DFT results

We ran r2SCAN+rVV10//rev-vdW-DF2 on the reaction Hacac* → acac* + H* on Si-terminated MnP-type RhSi(011) (axes b < a < c) (Hacac: acetylacetone (enol), acac: acetylacetonate) (remark: the same calculation in rev-vdW-DF2 missed its lab check; the barrier may be too low, as DFT didn't follow the whole path) and found that its activation barrier from the adsorbed reactant is 0.43 eV and its energy of the transition state relative to the gas-phase reactant is -1.25 eV.
We ran rev-vdW-DF2 on the band of the O-H stretch of OH bonded to Hf (one mode per cell) at the reacting site after the step O-HfCl3* + H2O → O-HfCl2(OH)* + HCl (earlier: HfCl4 binds at O-H and loses Cl as HCl) on hydroxylated α-Al2O3(0001) (15.3 bridging OH/nm²) (1.4 nm² cell) (remark: such values missed their lab check in r2SCAN+rVV10; the product may have lower forms) and found that its harmonic wavenumber is 3724 cm-1.
We ran HSE06-D3//r2SCAN+rVV10 on CoCp(CO)2 adsorbed on dried amorphous SiO2, with strained, exposed Si and 1.4 free OH per nm² (coverage 0.69 per nm², reacted: its Co on 1 Si, 1 of its C on 1 O, inserted into a surface bond, and in the surface 1 Si-O bond opened) (remark: the same calculation in r2SCAN+rVV10 missed its lab check; one small patch, and a learned potential made the glass; the surface is metastable, as it has a lower form; other products may be lower) and found that its reactive adsorption energy from the gas (negative if exothermic) is -1.30 eV.
We ran PBEsol on r2SCAN+rVV10 geometries on a polar o-phase (Pca21) ZrO2 (111) film with 5 layers of metal ions and vacuum on both sides (polar axis c, 1×2 cell, with 3 × (OH⁻ added on the positive face and H⁺ added on the negative face) per 92 Å² cell) (remark: not checked against measurements; includes the effect of the field from its faces' net charge) and found that its excess energy per surface area (mean of both faces, relative to the crystal and free H2O at 0 K) is 0.832 J/m², its energy relative to the bulk monoclinic (P21/c) phase and free H2O at 0 K is 289.9 meV per cation and its energy change from the bare film (per pair of charges put on the faces, taking up H2O, negative if favorable) is -1.748 eV.